1. dolomite-type SrB2SnO6 in R-3, rhombohedral: DFT (LDA) directional harmonic mean hole mass ⟨1/mh*⟩⁻¹ 2.760 m_0
2. tetragonal Sr2ZrSnO6 in P4/mbm, tetragonal: TPSS (remark: doubtful) directional harmonic mean hole mass ⟨1/mh*⟩⁻¹ 2.242 m_0
3. trigonal PbCdS2 in P3m1, trigonal, at 3 GPa: DFT (r2SCAN) directional harmonic mean hole mass ⟨1/mh*⟩⁻¹ 0.640 m_0
4. SnSi7C8 in Pm: GFN1-xTB (tight binding) directional harmonic mean hole mass ⟨1/mh*⟩⁻¹ 1.175 m_0
5. pyrochlore lanthanum zirconate, -2.4% uniaxial strain along [001]: DFT (LDA) directional harmonic mean hole mass ⟨1/mh*⟩⁻¹ 0.799 m_0
6. SnZnTe2, sheet: DFT (r2SCAN) directional harmonic mean hole mass ⟨1/mh*⟩⁻¹ 0.203 m_0
7. trigonal LiPdO6Cl in P312, trigonal: RPBE (remark: doubtful) directional harmonic mean hole mass ⟨1/mh*⟩⁻¹ 6.364 m_0
8. hexagonal MgZnO2 in P-6m2, hexagonal, -0.75% biaxial strain in the (10-10) plane: DFT (PBEsol) directional harmonic mean hole mass ⟨1/mh*⟩⁻¹ 1.006 m_0, ΔE vs. the undeformed cell 0.725 meV/atom, mean in-plane normal stress in the tension-positive convention -1.278 GPa
9. rhombohedral Ba2SbTaS6 in R-3, rhombohedral: DFT (PBE) (remark: doubtful) directional harmonic mean hole mass ⟨1/mh*⟩⁻¹ 0.223 m_0
10. tetragonal NaAgBr2 in P4/mmm, tetragonal: BLYP directional harmonic mean hole mass ⟨1/mh*⟩⁻¹ 0.737 m_0, G_VRH 9.29 GPa, VRH Young's modulus 24.85 GPa, c11 37.39 GPa, c12 22.25 GPa
11. trigonal Cu2ScAlO4 in P-3m1, trigonal: rSCAN (remark: doubtful) directional harmonic mean hole mass ⟨1/mh*⟩⁻¹ 1.391 m_0
12. orthorhombic rubidium hydroxide (RbOH) in Cmcm, orthorhombic, +2% biaxial strain in the (001) plane: DFT (r2SCAN) directional harmonic mean hole mass ⟨1/mh*⟩⁻¹ 2.065 m_0, ΔE vs. the undeformed cell 1.108 meV/atom, mean in-plane normal stress in the tension-positive convention 0.685 GPa